Computed values

* bilayer of GaSe-type Ga2SeTe (Te-Ga-Ga-Se from the bottom) on ZrSe2 in AbC BccB stacking, stacking written from the bottom layer up, anion sites capitalized, lattice mismatch fully accommodated by strain: rev-vdW-DF2 (remark: not checked against measurements; rough, as the gap is nearly or fully closed; sensitive to the choice of valence shells) energy relative to AbC AbbA stacking 18.38 meV per unit cell, interlayer spacing between the facing atomic planes 3.293 Å
* parallel AbC BccB stacking of a GaSe-prototype InS layer on a ZrSe₂ layer, stacking written from the bottom layer up, anion sites capitalized, lattice mismatch fully accommodated by strain: optB86b-vdW (remark: not checked against measurements; sensitive to the choice of valence shells) energy relative to AbC AbbA stacking 20.50 meV per unit cell, interlayer spacing between the facing atomic planes 3.082 Å
* parallel bilayer of GaSe-type AlS on PtS2 midway between AbC AbbA and AbC BccB stacking, stacking written from the bottom layer up, anion sites capitalized, lattice mismatch fully accommodated by strain: LDA (remark: not checked against measurements) energy relative to AbC AbbA stacking 18.45 meV per unit cell, interlayer spacing between the facing atomic planes 3.068 Å, electrostatic potential step (vacuum above minus below) 199.0 mV
* bilayer of GaSe-type GaInS2 (S-In-Ga-S from the bottom) on ZrS2 in AbC BccB stacking, stacking written from the bottom layer up, anion sites capitalized, lattice mismatch fully accommodated by strain: optB86b-vdW (remark: not checked against measurements) energy relative to AbC AbbA stacking 13.48 meV per unit cell, interlayer spacing between the facing atomic planes 3.047 Å, electrostatic potential step (vacuum above minus below) 379.0 mV, interlayer shear mode of rigid layers 13.6 cm-1, interlayer breathing mode of rigid layers 33.6 cm-1
* bilayer of GaSe-type GaInSe2 (Se-In-Ga-Se from the bottom) on SnSe2 in AbC BccB stacking, stacking written from the bottom layer up, anion sites capitalized, lattice mismatch fully accommodated by strain: HSE06-D3(BJ) on r²SCAN+rVV10 geometries (remark: not checked against measurements; sensitive to the layer spacing, which this method didn't relax) energy relative to AbC AbbA stacking 6.09 meV per unit cell